| compound | symmetry | case | theory | remark | result | lab value |
|---|---|---|---|---|---|---|
| GaAlSe3 | R3c, No. 161 | - | PBE | - | formation energy -0.59 eV per atom | - |
| TaMoS4 | - | freestanding sheet | PBE | - | DOS near EF (about ±0.2 eV) 0.437 states/eV per atom | - |
| sinoite (disilicon dinitride oxide) | - | -2% uniaxial strain along [100] | PBE | - | E_strained − E_unstrained 4.319 meV atom⁻¹; applied uniaxial stress (σ > 0 for tension) -5.439 GPa | - |
| niobium phosphide | P-6m2, No. 187 | - | WC | doubtful | DOS near EF (about ±0.2 eV) 0.261 states/eV per atom | - |
| ordered In0.5Al0.5N | P3m1, No. 156 | -3% uniaxial strain along [0001] | PBEsol | - | hole effective mass mh* harmonically averaged over directions 0.488 m0; E_strained − E_unstrained 8.827 meV atom⁻¹; applied uniaxial stress (σ > 0 for tension) -6.998 GPa | - |
| AuGaSeTe | P4/mmm, No. 123 | - | PBE+D4 | - | formation energy -0.18 eV per atom | - |
| Pb3S2Se | Immm, No. 71 | +0.75% uniaxial strain along [100] | optB88-vdW | - | E_strained − E_unstrained 0.306 meV atom⁻¹; applied uniaxial stress (σ > 0 for tension) 0.452 GPa | - |
| w-aluminum nitride | - | +1% uniaxial strain along [0001], other dimensions held | GW (G0W0 from LDA) | - | calculated Eg 5.80 eV | unstrained AlN (P63mc): band gap = 6.3 eV (direct) |
| GaAlAsSb | R3m, No. 160 | +1.6% biaxial strain in the (0001) plane, other dimensions held | HSE06@PBE | - | calculated Eg 0.70 eV | - |
| Al2NP | R3m, No. 160 | -2.25% uniaxial strain along [0001] | PBE | - | softest optical mode frequency at q = 0 (negative if unstable) 147.9 cm-1 | - |
| Ga2Ir | P4/mmm, No. 123 | - | PBE | - | DOS near EF (about ±0.2 eV) 0.451 states/eV per atom | - |
| MoReTe4 | C2/m, No. 12 | - | rev-vdW-DF2 | doubtful | formation energy -0.04 eV per atom | - |
| AgInI2 | - | sheet, +1.6% uniaxial strain along a shortest lattice vector | LDA | doubtful | hole effective mass mh* harmonically averaged over directions 0.532 m0 | - |
| anti-CdCl2-type Cs2O | R-3m | -1.2% biaxial strain in the (0001) plane | PET-MAD-S 1.6 (machine-learned potential) | doubtful: it relaxed to a cell whose proportions differ from the given one's by over 8% | softest optical mode frequency at q = 0 (negative if unstable) 52.49 cm-1 | - |
| ScCu2InO4 | P-3m1, No. 164 | - | LDA | - | average electron effective mass 0.46 m0 | - |
| NbWS2Se2 | Pm, No. 6 | -1.5% uniaxial strain along [010] | PBE+D3(BJ) | - | a 5.696 Å; b-axis length 3.231 Å; unit cell dimension c 12.43 Å; volumetric mass density 7.242 g/cm3; mean nearest-neighbour (NN) spacing 2.470 Å; shortest S–neighbor distance in the first coordination shell 2.419 Å | - |